Calculated properties

| compound | space group | method | remark | result |
|---|---|---|---|---|
| Bi₂Ir₂O₇ (111) on a MgBr₂ (0001) substrate | - | r²SCAN+rVV10 with HSE06 band edges | this method failed a lab check: a barrier's change between two metals on one substrate | barrier height Φ_Bn 0.633 eV; barrier height Φ_Bp 4.83 eV |
| Cs₃Rb(SeO₃)₂ | P-3m1 | r²SCAN+rVV10 | - | ρ 4.40 g cm⁻³; decomposition energy ΔE_d (compound minus competing phases) -5 meV atom⁻¹; E_coh 3.79 eV atom⁻¹ |
| Fd-3m YIr2(100) on Fm-3m CdO(100) | - | r²SCAN+rVV10 with HSE06 band edges | this method failed a lab check: a barrier's change between two metals on one substrate | barrier height Φ_Bn -0.750 eV; barrier height Φ_Bp 1.63 eV |
| film of NbB₂ (10-11) on Nb₃Au (110) | - | r²SCAN+rVV10 | - | separation work 4.21 J/m2; shortest nearest-neighbor distance across the interface 2.17 Å; ΔΦ (NbB₂ relative to Nb₃Au) 0.309 eV |
| film of Cu₂O (110) on Mg₂NF (001) | - | r²SCAN+rVV10 | - | separation work 1.86 J/m2; shortest nearest-neighbor distance across the interface 1.83 Å; interfacial dipole 1.04 eV |
| Pm-3m HfIr3(100) on P-4m2 CdZnTe2(001) [zincblende (100)] | - | r²SCAN+rVV10 | this method failed a lab check: work of separation | separation work 2.53 J/m2 |
| film of SrTiO₃ (110) on Si (110), fit 3 | - | r²SCAN+rVV10 | - | separation work 1.71 J/m2; shortest nearest-neighbor distance across the interface 1.67 Å; interfacial dipole -0.734 eV |
| InGaP₂ (001) covered by Er | - | r²SCAN | - | areal energy density of the interface -3.28 J/m2 |
| film of YCu₅ (0001) on PdCoO₂ (0001) | - | r²SCAN+rVV10 | - | separation work 5.13 J/m2; shortest nearest-neighbor distance across the interface 2.57 Å; ΔΦ (YCu₅ relative to PdCoO₂) -0.420 eV |
| Pbcn Mo2C(111) on Fm-3m RbBr(100) | - | r²SCAN+rVV10 with HSE06 band edges | this method failed a lab check: a barrier's change between two metals on one substrate | barrier height Φ_Bn 1.01 eV; barrier height Φ_Bp 4.35 eV |
| film of PdCoO₂ (01-15) on Mg₂Sn (111) | - | r²SCAN+rVV10 | this method failed a lab check: work of separation | separation work 2.66 J/m2 |
| a-Al₂O₃ covered by AlAu | - | r²SCAN | a learned potential made the glass | work function of the separated electrode 4.32 eV; work of adhesion W_ad for rigid separation 1.64 J/m2 |